Computed values

4H-SiC | r2SCAN shifted to the HSE06 gap | direct absorption edge (α = 1 μm⁻¹) 4.96 eV | calculated energy difference ΔE (absorption onset minus band gap) 1.82 eV | direct absorption edge (α = 10 μm⁻¹) 5.47 eV | absorption coefficient at 589 nm from direct transitions 0.00 per μm | ideal solar cell efficiency for a 0.5 μm thick absorber with direct absorption only 0.0 %
ReK$_4$CsO$_6$ (C2/m, #12) | r2SCAN shifted to the HSE06 gap | direct absorption edge (α = 1 μm⁻¹) 3.99 eV | calculated energy difference ΔE (absorption onset minus band gap) 0.31 eV | direct absorption edge (α = 10 μm⁻¹) 4.25 eV | absorption coefficient at 589 nm from direct transitions 0.00 per μm | ideal solar cell efficiency for a 0.5 μm thick absorber with direct absorption only 0.0 %
MoCrGa$_2$O$_6$ (C2/c, #15) | r2SCAN+U shifted to the HSE06 gap | direct absorption edge (α = 1 μm⁻¹) 3.31 eV | calculated energy difference ΔE (absorption onset minus band gap) 0.49 eV | direct absorption edge (α = 10 μm⁻¹) 4.28 eV | absorption coefficient at 589 nm from direct transitions 0.00 per μm | ideal solar cell efficiency for a 0.5 μm thick absorber with direct absorption only 2.5 %
CsPbTbCl6 (P312) | r2SCAN+rVV10 shifted to the HSE06 gap (remark: 4f levels left out) | direct absorption edge (α = 1 μm⁻¹) 5.63 eV | calculated energy difference ΔE (absorption onset minus band gap) 0.04 eV | direct absorption edge (α = 10 μm⁻¹) 5.69 eV | absorption coefficient at 589 nm from direct transitions 0.00 per μm | ideal solar cell efficiency for a 0.5 μm thick absorber with direct absorption only 0.0 %
SnHfSr$_2$O$_6$ (P2$_1$/c, #14) | r2SCAN shifted to the HSE06 gap | direct absorption edge (α = 1 μm⁻¹) 6.26 eV | calculated energy difference ΔE (absorption onset minus band gap) 0.30 eV | direct absorption edge (α = 10 μm⁻¹) 6.69 eV | absorption coefficient at 589 nm from direct transitions 0.00 per μm | ideal solar cell efficiency for a 0.5 μm thick absorber with direct absorption only 0.0 %
CdCaSiO$_4$ (Pnma, #62) | r2SCAN shifted to the HSE06 gap | direct absorption edge (α = 1 μm⁻¹) 5.41 eV | calculated energy difference ΔE (absorption onset minus band gap) 1.20 eV | direct absorption edge (α = 10 μm⁻¹) 6.09 eV | absorption coefficient at 589 nm from direct transitions 0.00 per μm | ideal solar cell efficiency for a 0.5 μm thick absorber with direct absorption only 0.0 %
Ra2MgF6 (I4/mmm) | r2SCAN shifted to the HSE06 gap | direct absorption edge (α = 1 μm⁻¹) 8.58 eV | calculated energy difference ΔE (absorption onset minus band gap) 0.06 eV | direct absorption edge (α = 10 μm⁻¹) 9.74 eV | absorption coefficient at 589 nm from direct transitions 0.00 per μm | ideal solar cell efficiency for a 0.5 μm thick absorber with direct absorption only 0.0 %
U$_2$Rb$_2$CsO$_7$ (Cmcm, #63) | r2SCAN+U shifted to the HSE06 gap | direct absorption edge (α = 1 μm⁻¹) 4.26 eV | calculated energy difference ΔE (absorption onset minus band gap) 1.30 eV | direct absorption edge (α = 10 μm⁻¹) 4.51 eV | absorption coefficient at 589 nm from direct transitions 0.00 per μm | ideal solar cell efficiency for a 0.5 μm thick absorber with direct absorption only 0.3 %
Zr$_2$CuNaF$_{11}$ (P$\bar{1}$, #2) | r2SCAN shifted to the HSE06 gap | direct absorption edge (α = 1 μm⁻¹) 5.10 eV | calculated energy difference ΔE (absorption onset minus band gap) 0.01 eV | direct absorption edge (α = 10 μm⁻¹) 8.67 eV | absorption coefficient at 589 nm from direct transitions 0.00 per μm | ideal solar cell efficiency for a 0.5 μm thick absorber with direct absorption only 0.0 %
GaTaO4 (Pna21) | r2SCAN shifted to the HSE06 gap | direct absorption edge (α = 1 μm⁻¹) 5.01 eV | calculated energy difference ΔE (absorption onset minus band gap) 0.11 eV | direct absorption edge (α = 10 μm⁻¹) 5.57 eV | absorption coefficient at 589 nm from direct transitions 0.00 per μm | ideal solar cell efficiency for a 0.5 μm thick absorber with direct absorption only 0.0 %
CaTlSBr (R3m, #160) | r2SCAN+rVV10 shifted to the HSE06 gap | direct absorption edge (α = 1 μm⁻¹) 3.83 eV | calculated energy difference ΔE (absorption onset minus band gap) 0.76 eV | direct absorption edge (α = 10 μm⁻¹) 3.95 eV | absorption coefficient at 589 nm from direct transitions 0.00 per μm | ideal solar cell efficiency for a 0.5 μm thick absorber with direct absorption only 0.4 %
Bi$_2$BaO$_4$ (C2/m, #12) | r2SCAN+rVV10 shifted to the HSE06 gap | direct absorption edge (α = 1 μm⁻¹) 3.92 eV | calculated energy difference ΔE (absorption onset minus band gap) 0.20 eV | direct absorption edge (α = 10 μm⁻¹) 4.18 eV | absorption coefficient at 589 nm from direct transitions 0.00 per μm | ideal solar cell efficiency for a 0.5 μm thick absorber with direct absorption only 0.2 %